compound & system & theory & remark & trap energy E$_T$ − E$_V$ for the +1/0 transition, with respect to the a-InGaZnO$_4$ valence band [eV] \\
\hline
Mg on Ga's site near the interface of amorphous Al2O3 on amorphous InGaZnO4 & 2.3 Å into the amorphous InGaZnO4 from interface 1 & HISS & one site in one model; a metastable level in HSE06; the glass itself may hold the carrier; includes a wider rearrangement of the stack; the same calculation in HSE06 missed its lab check & 2.75 \\